Calculations on ZrTi$_{2}$VS$_{8}$ (space group P2/m) with DFT (PBEsol) yield an average nearest-neighbor distance at the 6-coordinate Zr site of 2.516 Å. Calculations on B1 LiH (biaxially strained by +2% in the (001) plane) with GW (G0W0 from PBE) yield a calculated energy gap of 4.62 eV. Calculations on beta-quartz GeO2 (space group P6222) with DFT (PBEsol) yield a formation energy per atom of -1.63 eV per atom. In the lab, GeO2 (phase not stated) shows a formation enthalpy of -580 kJ/mol (298 K). Calculations on Sn$_{2}$Pb$_{5}$Si (space group R3m) with PET-OMAD-S (machine-learned potential) yield a bulk modulus B of 33 GPa. With DFT (PBE), we obtain for Ba$_{2}$ZrTiO$_{6}$ (space group P4mm) (biaxially strained by -3.6% in the (001) plane) an out-of-plane strain normal to (001) of 8.543 %. With DFT (r2SCAN), we obtain for Sr$_{2}$PbTiO$_{6}$ (space group P4/mmm) a formation energy per atom of -2.63 eV per atom. With SevenNet-l3i5+D3(BJ) (machine-learned potential), we obtain for HfPtS$_{4}$ (space group P2/m) a bulk modulus B of 55 GPa. With DFT (PBEsol), we obtain for YGaN$_{2}$ (space group R$\bar{3}$m) a minimum optical phonon frequency ω$_{min}$ at the Γ point (imaginary modes negative) of 90.37 cm-1, an average high-frequency dielectric constant of 9.081 and a directionally averaged long-wavelength refractive index of 3.013. Calculations on KNaMgF4 (space group I4mm) with DFT (PBEsol) yield an effective mass of electrons of 0.57 m₀. Calculations on HfSnGe$_{2}$O$_{8}$ (space group I$\bar{4}$) with MACE-MPA-0 (machine-learned potential) yield an elastic tensor component C$_{44}$ of 47.92 GPa. Calculations on Mo6SnS8 (space group R-3) (+1.6% uniaxial strain along [0001], other dimensions held) with DFT (PBEsol) yield a strain energy per atom of 2.976 meV/atom and a uniaxial stress (+ tensile, − compressive) of 3.372 GPa. Calculations on Pb2SnSe3 (space group Pmmm) (at 4.5 GPa) with DFT (PBEsol) yield an electronic DOS in a window of about ±0.4 eV centered on the Fermi energy of 0.405 states/eV per atom.